Computed values

Within PBE, the (001) face of cubic rubidium borohydride in F4̄3m (10.4-Å-thick slab) is found to have a surface energy of 0.09 J/m².

The (001) face of Al₂Cu₃ in C2/m (5.2-Å-thick slab) was studied in PBEsol, where its mean distance to the nearest neighbour equals 2.425 Å, its distance between the film's outermost nuclei equals 3.498 Å and its shortest distance between two atoms equals 2.425 Å.